Simulation summary

1. gas-phase reaction MoCl5(thf) → MoCl5 + THF, thf: tetrahydrofuran: a collision-limit estimate on PBE0-D3(BJ) (remark: not checked against measurements) log10 of the upper-bound first-order rate constant (s⁻¹) in the high-pressure limit at 200 °C 10.1, log10 of the upper-bound first-order rate constant (s⁻¹) in the high-pressure limit at 300 °C 11.6, log10 of the upper-bound first-order rate constant (s⁻¹) in the high-pressure limit at 400 °C 12.6
2. SiCl4/GaN(10-10)-(OH,H) with one OH on every top Ga and one H on every top N, undissociated, 1.01 molecules/nm²: r2SCAN+rVV10 (remark: at best metastable, as a reacted form is lower in r2SCAN+rVV10) net QTAIM charge of the adsorbate 0.01 e, adsorption-induced change in vacuum level, ΔE_vac 1.49 eV
3. α-quartz silica (space group P3221), iridium at an interstitial site, N↑ − N↓ equivalent to 0 μB at q = -1 and 1 μB at q = -2, higher-lying local minimum at q = -1: HISS + one-dimensional multiphonon theory with HSE06 coupling (remark: the repulsion is overstated; such values missed their lab check badly, and real capture can be far faster) direct multiphonon-emission cross section for conduction-band electron capture at room temperature, q = -1 3.1e-19 cm²
4. amorphous In-Ga-Zn oxide (In:Ga:Zn = 2:1:1), O atom (neighbours In at 2.07 Å (which has 5 O), In at 2.11 Å (5 O), In at 2.18 Å (6 O)), defect-free, quenched sample 1, 1 eV broadening, energy scale calibrated to ZnO's measured peak: r2SCAN with half a core hole (remark: not checked against measurements; a learned potential made the glass) O K-edge XANES peak height (absolute cross section, peak 1 of 3) 1.01 Mb, O K-edge absorption cross section at the 2nd of 3 peaks 0.82 Mb, O K-edge XANES peak cross-section (peak 3 of 3) 0.88 Mb
5. Ru(0001) with a 0.25 ML p(2×2) O overlayer in hcp hollow sites, reaction Ru(EtCp)2 → C14H17Ru* + H* (dissociative adsorption), surface supercell of 1.01 nm²: r2SCAN+rVV10 Bader charge on the reacting Ru atom in the transition state 0.24 e, Bader charge on the reacting O atom in the transition state -0.94 e, Bader charge on the reacting C atom in the transition state -0.18 e, Bader charge on the reacting H atom in the transition state -0.07 e
6. amorphous HfO2 with 6.7 OH/nm², reaction C2H2N3* + H* → triazole at a full inhibitor layer of 1,2,4-triazole (bound by triazole + OH* → C2H2N3* + H2O; 4.2 per nm²), supercell area of 1.19 nm²: transition-state theory on ωB97M-V//r2SCAN+rVV10 (remark: r2SCAN+rVV10 missed its lab check on layers' densities and losses; one patch of a glass that a learned potential made; other bonds change too; the loss may only thin the layer) log10(net TOF / s⁻¹) at 150 °C, without competing reactions -6.1, log10(net TOF / s⁻¹) at 250 °C, without competing reactions -1.4, log10(net TOF / s⁻¹) at 350 °C, without competing reactions 1.7, log10(net TOF / s⁻¹) at 450 °C, without competing reactions 3.9
7. hcp Ca (space group P63/mmc), r2SCAN structure: DFT-PBEsol mean Fermi velocity vF 4.67 ×10⁵ m/s
8. silicon (space group Fd-3m), potassium interstitial at the 30° Shockley partial, Burgers vector 1/6⟨112⟩, line along ⟨110⟩, glide plane (111), core structure: glide set, with its core atoms paired along the line, one defect per 15.4 Å of line: HSE06 on r2SCAN geometries (remark: not checked against measurements) most stable charge state at the dislocation core with the Fermi level at mid-gap 1 e, equilibrium charge state q in the bulk for EF = E_VBM + Eg/2 1 e, bulk defect level (+1/-1) above Ev 0.87 eV
9. amorphous InGaZnO4 with 6.9 OH groups/nm², surface O atom (bonded to 2 Zn, and to Zr of the adsorbate; 0.2 Å below the adsorbate-free surface's top heavy atom) beside the adsorbed product of the step O-ZrCl3* + H2O → O-ZrCl2(OH)* + HCl (earlier: ZrCl4 binds at O-H and loses Cl as HCl), surface concentration Γ = 0.86 nm⁻²: r2SCAN ΔSCF on r2SCAN+rVV10 geometries (remark: its lab check passed, but had no case like this; one small patch, and a learned potential made the glass; the surface is metastable, as it has a lower form; the product may have lower forms) binding energy Eb of the oxygen 1s level with respect to the vacuum level of the surface without adsorbates (calibrated to one measured line) 534.87 eV, ΔEB(O 1s) relative to the substrate line 0.32 eV, initial-state term of ΔEB(O 1s) relative to the substrate line 0.04 eV, final-state contribution to the O 1s core-level shift relative to the substrate peak 0.28 eV
10. NiAl (CsCl prototype) with Ni replaced by P at the Σ5 [001](310) STGB, solute coverage of 1.29 nm⁻²: PBEsol + Landauer transport (remark: the same calculation in r2SCAN missed its lab check on pure metals' clean boundaries; may not be converged) solute-induced increase in specific grain boundary resistance 0.17 fΩ m², specific resistance 0.725 fΩ m², average probability of electron reflection 42.2 %, area-normalized Landauer conductance 0.5816 ×10¹⁵ S/m²
11. amorphous InGaO_x (In/Ga = 1/1), O atom (bonded to 3 In; 3.91 Å from the defect) at an O vacancy holding two H (charge 0; as two H on metals; the missing O was bonded to 2 In and 1 Ga; nearest metals Ga at 1.9 Å, In at 2.1 Å, In at 2.2 Å, Ga at 3.6 Å and In at 3.7 Å): HSE06 on r2SCAN geometries (remark: such values missed their lab check; a learned potential made the glass) C_Q(¹⁷O) 6.24 MHz
12. Y4Rh9Si5 (space group R-3m), r2SCAN structure: r2SCAN + spin-orbit coupling G/A (ballistic) across (0001) 0.507 ×10¹⁵ S/m², G/A (ballistic) across (10-10) 0.273 ×10¹⁵ S/m², G/A (ballistic) across (11-20) 0.273 ×10¹⁵ S/m², G/A (ballistic) across (10-11) 0.278 ×10¹⁵ S/m²
13. the gas-phase dissociative ionization e⁻ + MgCp(SH) → Mg(SH)⁺ + Cp + 2 e⁻: ωB97M-V//ωB97X-D3(BJ) (remark: not checked against measurements) 0 K thermochemical threshold energy 10.80 eV
14. gas-phase dissociative ionization e⁻ + TiCpCl2 → TiCpCl + Cl⁺ + 2 e⁻: ωB97M-V//ωB97X-D3(BJ) (remark: not checked against measurements) 0 K thermochemical threshold energy 17.35 eV
15. amorphous phase of In-Ga-Zn-O with 3:1:1 cation stoichiometry, O atom (bonded to 1 In and 2 Ga; to 2 In and 2 Ga without the defect; 2.61 Å from the defect) at an O vacancy holding two H (charge +2; as one H on metal and a hydroxyl; the missing O was bonded to 1 In and 3 Zn; nearest metals In at 2.0 Å, Zn at 2.1 Å, Zn at 2.3 Å, Zn at 2.8 Å and Zn at 3.1 Å): DFT-r2SCAN (remark: such values missed their lab check; a learned potential made the glass) C_Q(¹⁷O) 3.92 MHz, η (EFG) 0.51
16. gas-phase dissociative ionization e⁻ + ZnHEt → ZnEt⁺ + H + 2 e⁻: r2SCAN-D4//ωB97X-D3(BJ) (remark: not checked against measurements) 0 K thermochemical threshold energy 10.31 eV